DFT results

When an O atom (neighbours Ga at 1.95 Å (which has 5 O), In at 2.17 Å (4 O), In at 2.26 Å (5 O), In at 2.34 Å (6 O); 2.74 Å from the defect) at an O vacancy holding one H (charge 0; as H on metal; the missing O was bonded to 2 In and 2 Ga; nearest metals Ga at 2.0 Å, In at 2.1 Å, Ga at 2.2 Å, In at 2.2 Å and Zn at 3.4 Å) in amorphous In-Ga-Zn oxide (In:Ga:Zn = 2:3:1) is calculated with DFT-r2SCAN (remark: not checked against measurements; a learned potential made the glass; it may ionize in a larger cell; this form is never the stable one in HSE06), the A_iso(¹⁷O) is -61.4 MHz, the smallest-magnitude ¹⁷O A-tensor principal component is -50.5 MHz, the ¹⁷O hyperfine principal value (intermediate in magnitude) is -50.9 MHz and the oxygen-17 principal hyperfine parameter A of largest magnitude is -82.7 MHz.
We ran DFT-r2SCAN on an O atom (neighbours In at 2.14 Å (which has 5 O), In at 2.15 Å (3 O), Zn at 2.19 Å (5 O), In at 2.34 Å (6 O); 3.02 Å from the defect) at an O vacancy holding one H (charge 0; as H on metal; the missing O was bonded to 4 In; nearest metals In at 1.8 Å, In at 2.4 Å, In at 2.7 Å, In at 2.7 Å and Zn at 3.4 Å) in amorphous In-Zn oxide (In:Zn = 5:1) (remark: not checked against measurements; a learned potential made the glass; it may ionize in a larger cell; this form is never the stable one in HSE06) and found that its A_iso(¹⁷O) is -33.3 MHz, its smallest-magnitude ¹⁷O A-tensor principal component is -25.0 MHz, its ¹⁷O hyperfine principal value (intermediate in magnitude) is -25.1 MHz and its oxygen-17 principal hyperfine parameter A of largest magnitude is -49.8 MHz.
When an O atom (neighbours Zn at 1.97 Å (which has 5 O), Zn at 1.99 Å (5 O), Zn at 2.01 Å (5 O), In at 2.17 Å (5 O); 2.9 Å from the defect) at an O vacancy holding one H (charge 0; as H on metal; the missing O was bonded to 1 In, 1 Ga and 2 Zn; nearest metals Ga at 1.6 Å, In at 2.0 Å, Zn at 2.6 Å, Zn at 2.7 Å and Zn at 2.7 Å) in amorphous In-Ga-Zn oxide (In:Ga:Zn = 5:1:6) is calculated with LAK on r²SCAN geometries (remark: not checked against measurements; a learned potential made the glass; it may ionize in a larger cell; this form is never the stable one in HSE06), the A_iso(¹⁷O) is -46.0 MHz, the smallest-magnitude ¹⁷O A-tensor principal component is -35.4 MHz, the ¹⁷O hyperfine principal value (intermediate in magnitude) is -35.6 MHz and the oxygen-17 principal hyperfine parameter A of largest magnitude is -67.0 MHz.
When an O atom (neighbours Ga at 1.89 Å (which has 3 O), Zn at 1.96 Å (4 O), Zn at 2.10 Å (4 O), In at 2.20 Å (5 O); H at 2.17 Å; 1.71 Å from the defect) at an O vacancy holding one H (charge 0; as H on metal; the missing O was bonded to 1 In, 2 Ga and 1 Zn; nearest metals Zn at 1.7 Å, Ga at 1.9 Å, Ga at 2.3 Å, In at 2.7 Å and Ga at 3.2 Å) in a-In–Ga–Zn–O with cation ratio In:Ga:Zn = 1:3:6 is calculated with LAK on r²SCAN geometries (remark: not checked against measurements; a learned potential made the glass; it may ionize in a larger cell; this form is never the stable one in HSE06), the A_iso(¹⁷O) is -80.0 MHz, the smallest-magnitude ¹⁷O A-tensor principal component is -68.0 MHz, the ¹⁷O hyperfine principal value (intermediate in magnitude) is -68.0 MHz and the oxygen-17 principal hyperfine parameter A of largest magnitude is -105 MHz.
When an O atom (neighbours In at 2.04 Å (which has 3 O), In at 2.07 Å (5 O), In at 2.10 Å (6 O); 2.98 Å from the defect) at an O vacancy with one H 3.2 Å away (charge 0; as H on metal; the missing O was bonded to 1 In and 2 Ga; the metals nearest to the vacant site are In at 1.6 Å, Ga at 2.0 Å, Ga at 2.7 Å, Ga at 3.5 Å and In at 3.7 Å) in amorphous In-Ga-O with In:Ga = 1:1 is calculated with LAK on r²SCAN geometries (remark: not checked against measurements; a learned potential made the glass; this form is never the stable one in HSE06), the A_iso(¹⁷O) is -40.1 MHz, the smallest-magnitude ¹⁷O A-tensor principal component is -28.1 MHz, the ¹⁷O hyperfine principal value (intermediate in magnitude) is -28.9 MHz and the oxygen-17 principal hyperfine parameter A of largest magnitude is -63.2 MHz.
When an O atom (neighbours Ga at 1.83 Å (which has 4 O), Ga at 1.90 Å (3 O), In at 2.22 Å (6 O); 3.27 Å from the defect) at an O vacancy holding one H (charge 0; as H on metal; the missing O was bonded to 1 In, 1 Ga and 1 Zn; nearest metals Ga at 1.8 Å, Zn at 2.2 Å, In at 2.5 Å, Zn at 3.2 Å and Ga at 3.2 Å) in a-In–Ga–Zn–O with cation ratio In:Ga:Zn = 1:2:1 is calculated with LAK on r²SCAN geometries (remark: not checked against measurements; a learned potential made the glass; this form is never the stable one in HSE06), the A_iso(¹⁷O) is -91.0 MHz, the smallest-magnitude ¹⁷O A-tensor principal component is -81.0 MHz, the ¹⁷O hyperfine principal value (intermediate in magnitude) is -81.0 MHz and the oxygen-17 principal hyperfine parameter A of largest magnitude is -113 MHz.
When an O atom (neighbours Ga at 1.86 Å (which has 3 O), Zn at 2.04 Å (4 O), In at 2.21 Å (5 O), In at 2.29 Å (6 O); 3.42 Å from the defect) at an O vacancy holding one H (charge 0; as H on metal; the missing O was bonded to 1 In, 1 Ga and 2 Zn; nearest metals Zn at 1.8 Å, Ga at 1.9 Å, Zn at 2.1 Å, In at 2.6 Å and Zn at 3.3 Å) in a-In–Ga–Zn–O with cation ratio In:Ga:Zn = 4:2:3 is calculated with DFT-r2SCAN (remark: not checked against measurements; a learned potential made the glass; it may ionize in a larger cell; this form is never the stable one in HSE06), the A_iso(¹⁷O) is -94.0 MHz, the smallest-magnitude ¹⁷O A-tensor principal component is -87.0 MHz, the ¹⁷O hyperfine principal value (intermediate in magnitude) is -87.0 MHz and the oxygen-17 principal hyperfine parameter A of largest magnitude is -110 MHz.
We ran HSE06 on r²SCAN geometries on an O atom (neighbours Ga at 1.99 Å (which has 6 O), Ga at 2.01 Å (4 O), Zn at 2.08 Å (4 O), Ga at 2.17 Å (5 O); 2.62 Å from the defect) at an O vacancy (charge +1; the missing O was bonded to 2 Ga and 1 Zn; nearest metals Ga at 1.7 Å, Ga at 1.8 Å, Zn at 2.1 Å, Zn at 3.1 Å and Ga at 3.3 Å) in amorphous Ga-Zn-O with Ga:Zn = 2:1 (remark: not checked against measurements; a learned potential made the glass; this form is never the stable one in HSE06) and found that its A_iso(¹⁷O) is -86.0 MHz, its smallest-magnitude ¹⁷O A-tensor principal component is -67.0 MHz, its ¹⁷O hyperfine principal value (intermediate in magnitude) is -68.0 MHz and its oxygen-17 principal hyperfine parameter A of largest magnitude is -123 MHz.